Simulation summary

We ran r2SCAN+U+rVV10 on Bi2CoSnO6 (P21/c) and found that its volume per atom is 13.2 Å³ per atom.
When Hf2Ni9Ge (P4/mmm) is calculated with DFT (r2SCAN), the modulus of rigidity (G) is 97 GPa and the Young's modulus E is 252 GPa.
We ran spin-polarised G0W0@HSE06 on ilmenite-type NiMnO3 (R-3) (start: HSE06) and found that its onset of empty d states above E_C in HSE06-based G0W0 is 0.00 eV.
When Ni2ZrS4 (P2/m) is calculated with r2SCAN+rVV10, the largest site-resolved magnetic moment is 1.25 Bohr magnetons and the net magnetization is 0.00 T.
When TaV2O6 (Pc) is calculated with a test of r2SCAN+U's magnetic order (no splitting calculated) (remark: not an altermagnet), the mean altermagnetic spin-splitting energy calculated with the HSE06 hybrid functional is 0.000 eV.
We ran DFT (r2SCAN) on CeOs2 (Fd-3m) and found that its formation energy is -0.23 eV/atom.
We ran DFT (r2SCAN) on AgGa2ZrO6 (P2/c) and found that its crystallographic density D_x is 6.28 g/cm3, its energy relative to the most stable decomposition products is 89 meV per atom, its atomization energy per atom is 5.25 eV/atom and its Fermi-level density of states is 0.11 per eV per atom.
We ran r2SCAN+rVV10 on C5H4 (P1) and found that its energy relative to the most stable decomposition products is 53 meV per atom.